Computed values

Q: What does r²SCAN give for intermetallic Sr$_2$Rh$_4$InBi$_3$ (space group P$\bar{4}$m2, tetragonal)?
A: The Bi 6s PDOS per atom integrated over occupied states is 1.7, the centre of gravity of the occupied Bi 6s states with respect to the Fermi energy is -11.59 eV, the Bi 6p PDOS per atom integrated over occupied states is 3.5 and the centre of gravity of the occupied Bi 6p states with respect to the Fermi energy is -3.47 eV.

Task: estimate the r²SCAN result for intermetallic MnIr$_2$Al$_8$ (space group Immm, orthorhombic).
Answer: Mn 3d PDOS per atom integrated over occupied states 6.0, centre of gravity of the occupied Mn 3d states with respect to the Fermi energy -2.27 eV, Ir 5d PDOS per atom integrated over occupied states 8.2, centre of gravity of the occupied Ir 5d states with respect to the Fermi energy -3.78 eV, Al 3p PDOS per atom integrated over occupied states 2.2 and centre of gravity of the occupied Al 3p states with respect to the Fermi energy -4.55 eV

Task: estimate the r2SCAN+rVV10 result for SrSbAs (space group Cm, monoclinic).
Answer: As 4p PDOS per atom integrated over occupied states 3.9 and centre of gravity of the occupied As 4p states with respect to the Fermi energy -2.89 eV

Q: What does r²SCAN give for the zirconium rhenium nitride Zr$_4$Re$_2$N (space group Fd$\bar{3}$m, cubic)?
A: The Zr 4d PDOS per atom integrated over occupied states is 2.9, the centre of gravity of the occupied Zr 4d states with respect to the Fermi energy is -2.16 eV, the Re 5d PDOS per atom integrated over occupied states is 6.0, the centre of gravity of the occupied Re 5d states with respect to the Fermi energy is -2.09 eV, the N 2p PDOS per atom integrated over occupied states is 4.1 and the centre of gravity of the occupied N 2p states with respect to the Fermi energy is -4.20 eV.

Task: estimate the r²SCAN result for SrGaGe (space group Imm2).
Answer: Ga 4s PDOS per atom integrated over occupied states 1.2, centre of gravity of the occupied Ga 4s states with respect to the Fermi energy -7.38 eV, Ga 4p PDOS per atom integrated over occupied states 2.5, centre of gravity of the occupied Ga 4p states with respect to the Fermi energy -3.37 eV, Ge 4s PDOS per atom integrated over occupied states 1.3 and centre of gravity of the occupied Ge 4s states with respect to the Fermi energy -9.32 eV

Q: What does r²SCAN give for Gd2PtAl4Ge2 (space group I4/mmm)?
A: The Gd 5d PDOS per atom integrated over occupied states is 2.4, the centre of gravity of the occupied Gd 5d states with respect to the Fermi energy is -2.65 eV, the Gd 4f PDOS per atom integrated over occupied states is 7.0, the centre of gravity of the occupied Gd 4f states with respect to the Fermi energy is -5.57 eV, the Pt 5d PDOS per atom integrated over occupied states is 9.0 and the centre of gravity of the occupied Pt 5d states with respect to the Fermi energy is -5.47 eV.

Q: What does r2SCAN+rVV10 give for F (fluorine) (space group Cmce, orthorhombic)?
A: The F 2p PDOS per atom integrated over occupied states is 4.9 and the mean energy of the filled fluorine 2p states measured from the valence band edge is -2.77 eV.

Q: What does r2SCAN+rVV10 give for MgGeF$_4$ (space group C2, monoclinic)?
A: The Ge 4s PDOS per atom integrated over occupied states is 1.7, the mean energy of the filled germanium 4s states measured from the valence band edge is -3.62 eV, the Ge 4p PDOS per atom integrated over occupied states is 1.0, the mean energy of the filled germanium 4p states measured from the valence band edge is -3.18 eV, the F 2p PDOS per atom integrated over occupied states is 5.7 and the mean energy of the filled fluorine 2p states measured from the valence band edge is -3.59 eV.